Computed values

When an isolated Si⁰–Ar⁰ atom pair (lowest electronic state found, relative to the separate atoms) is calculated with scalar-relativistic Hartree-Fock (remark: not checked against measurements), the pair potential V(r) at r = 1.6 Å is 7.755 eV, the pair potential V(r) at r = 1.8 Å is 3.852 eV, the pair potential V(r) at r = 2 Å is 2.035 eV, the pair potential V(r) at r = 2.2 Å is 1.125 eV, the pair potential V(r) at r = 2.4 Å is 0.636 eV and the pair potential V(r) at r = 2.6 Å is 0.360 eV. When an isolated Zn⁰–Ba⁰ atom pair (lowest electronic state found, relative to the separate atoms) is calculated with scalar-relativistic CCSD(T) (remark: not checked against measurements), the pair potential V(r) at r = 0.45 Å is 3288.2 eV, the pair potential V(r) at r = 0.5 Å is 2363.3 eV, the pair potential V(r) at r = 0.6 Å is 1319.8 eV, the pair potential V(r) at r = 0.7 Å is 780.8 eV, the pair potential V(r) at r = 0.8 Å is 469.6 eV and the pair potential V(r) at r = 0.9 Å is 284.8 eV. When an isolated pair of neutral Fe and Ag atoms (lowest electronic state found, relative to the separate atoms) is calculated with scalar-relativistic LDA (remark: not checked against measurements), the pair potential V(r) at r = 2.2 Å is -1.839 eV. We ran scalar-relativistic ωB97M-V on an isolated O⁰–Ne⁰ atom pair (lowest electronic state found, relative to the separate atoms) (remark: not checked against measurements) and found that its pair potential V(r) at r = 0.7 Å is 65.52 eV, its pair potential V(r) at r = 0.8 Å is 37.57 eV, its pair potential V(r) at r = 0.9 Å is 22.37 eV, its pair potential V(r) at r = 1 Å is 13.92 eV, its pair potential V(r) at r = 1.1 Å is 9.082 eV and its pair potential V(r) at r = 1.2 Å is 6.242 eV.